| formula | case | method | remark | intrinsic coercive field from the path's steepest slope (forward) [MV/cm] | intrinsic coercive field from the path's steepest slope (backward) [MV/cm] |
|---|---|---|---|---|---|
| lanthanum- and aluminum-doped Pca2_1 Hf₀.₅Zr₀.₅O₂ with the two dopants on 6.25% and 6.25% of the cation sites respectively and 3.12% of the O sites vacant for charge compensation | no applied stress, Hf₁₄Zr₁₄La₂Al₂O₆₂ quasirandom supercell (one configuration), homogeneous reversal via polar-spacer layer interchange | r²SCAN+rVV10 | this method missed its lab check; the polar phase is strongly distorted; includes an atom's hop to another site; real films switch at far lower fields | 4.4 | 5.2 |
| Pca2₁ Hf₀.₅Zr₀.₅O₂ with 6.25% Y on cation sites, compensated by vacancies on 1.56% of O sites | biaxially strained (-2%) (111) film, single Hf₁₅Zr₁₅Y₂O₆₃ SQS, coherent polarization reversal by exchange of the polar and nonpolar spacer layers | LDA | the same calculation in r2SCAN+rVV10 missed its lab check; real films switch at far lower fields | 8.1 | 6.0 |
| Pca2₁ Hf₀.₅Zr₀.₅O₂ with 3.12% Mg on cation sites, compensated by vacancies on 1.56% of O sites | biaxially strained (0%) (001) film, single Zr₁₆Hf₁₅MgO₆₃ SQS, coherent polarization reversal, O-crossing path through Pbcm (cation planes traversed) | LDA | the same calculation in r2SCAN+rVV10 missed its lab check; real films switch at far lower fields | 16.5 | 16.6 |
| wurtzite GaN with Mg on 16.7% of the cation sites and Si on 16.7% of the cation sites | stress-free, one quasi-random Ga32Mg8Si8N48 cell, uniform polarization reversal through the layered hexagonal structure | r²SCAN | the same calculation in r2SCAN+rVV10 missed its lab check; real films switch at far lower fields | 42.8 | 44.3 |
| polar orthorhombic (Pca21) ZrO2 with Ba on 3.12% of the cation sites and compensating vacancies on 1.56% of the O sites | (111) film at -1% biaxial strain, one quasi-random Zr31BaO63 cell, uniform polarization reversal with the polar and spacer layers swapping roles | GGA-PBEsol | the same calculation in r2SCAN+rVV10 missed its lab check; real films switch at far lower fields | 8.8 | 5.0 |
| polar Pca2₁ phase of HfO₂ with 6.25 cat.% Ta and N on 3.12% of anion sites | zero external stress, single Hf₃₀Ta₂O₆₂N₂ SQS cell, concerted ferroelectric switching via tetragonal geometry | LDA | the same calculation in r2SCAN+rVV10 missed its lab check; the tetragonal structure is distorted; real films switch at far lower fields | 19.4 | 21.3 |
| wurtzite ZnO with Be on 50% of the cation sites | stress-free, one quasi-random Zn24Be24O48 cell, uniform polarization reversal through the layered hexagonal structure | LDA | the same calculation in r2SCAN+rVV10 missed its lab check; real films switch at far lower fields | 34.5 | 34.4 |
| polar orthorhombic (Pca21) ZrO2 with Gd on 6.25% of the cation sites and compensating vacancies on 1.56% of the O sites | (111) film at +1% biaxial strain, one quasi-random Zr30Gd2O63 cell, uniform polarization reversal with oxygen crossing the cation planes, through Pbcm | GGA-PBEsol | the same calculation in r2SCAN+rVV10 missed its lab check; real films switch at far lower fields | 16.1 | 15.1 |
| Ce-doped polar orthorhombic ZrO₂ (Pca2₁) with Ce on 6.25% of cation sites | biaxially strained (0%) (111) film, single Zr₃₀Ce₂O₆₄ SQS, coherent polarization reversal by exchange of the polar and nonpolar spacer layers | r²SCAN+rVV10 | this method missed its lab check; real films switch at far lower fields | 8.9 | 8.9 |
| Er-doped wurtzite GaN with Er on 41.7% of cation sites | stress-free, single Ga₂₈Er₂₀N₄₈ special quasirandom structure, collective polarization reversal through the hexagonal-BN-like intermediate | r²SCAN | the same calculation in r2SCAN+rVV10 missed its lab check; real films switch at far lower fields | 17.8 | 19.9 |
| polar orthorhombic Pca21 phase of HfO₂ in which aluminum replaces 12.5% of the cations, filling consecutive cation planes normal to c one at a time, and 3.12% of the oxygen atoms are removed for charge balance | Hf₂₈Al₄O₆₂ simulation cell under stress-free conditions, homogeneous 180° switching with the roles of the ferroelectric and spacer layers reversed | GGA-PBEsol | the same calculation in r2SCAN+rVV10 missed its lab check; real films switch at far lower fields | 9.4 | 5.2 |
| wurtzite AlN with Be on 2.08% of the cation sites and O on 2.08% of the anion sites | stress-free, one quasi-random Al47BeN47O cell, uniform polarization reversal through the layered hexagonal structure | LDA | the same calculation in r2SCAN+rVV10 missed its lab check; real films switch at far lower fields | 28.1 | 28.2 |
| polar orthorhombic (Pca21) Hf0.5Zr0.5O2 with Sc on 3.12% of the cation sites and Ta on 3.12% of the cation sites | stress-free, one quasi-random Hf15Zr15ScTaO64 cell, uniform polarization reversal with the polar and spacer layers swapping roles | GGA-PBEsol | the same calculation in r2SCAN+rVV10 missed its lab check; another path to the same state is lower; real films switch at far lower fields | 15.5 | 15.8 |
| wurtzite-type AlN with magnesium substituted on 16.7% and tantalum on 8.33% of the cation sites | (0001) layer under equibiaxial strain of +3%, one Al₃₆Mg₈Ta₄N₄₈ special quasi-random cell, domain-wall-free polarity inversion through the h-BN-like layered structure | r²SCAN | the same calculation in r2SCAN+rVV10 missed its lab check; real films switch at far lower fields | 15.8 | 14.4 |
| Pca2₁ HfO₂ with 6.25% Y on cation sites, compensated by vacancies on 1.56% of O sites | no applied stress, one quasirandom Hf₃₀Y₂O₆₃ supercell, single-domain homogeneous reversal, Pbcm-mediated, O crossing from one side of the cation planes to the other | r²SCAN | the same calculation in r2SCAN+rVV10 missed its lab check; real films switch at far lower fields | 19.3 | 19.1 |
| La-doped wurtzite Al₀.₇₅Sc₀.₂₅N with La on 16.7% of cation sites | (0001) layer under equibiaxial strain of 0%, one Al₂₈Sc₁₂La₈N₄₈ special quasi-random cell, domain-wall-free polarity inversion through the h-BN-like layered structure | r²SCAN | the same calculation in r2SCAN+rVV10 missed its lab check; real films switch at far lower fields | 27.4 | 29.5 |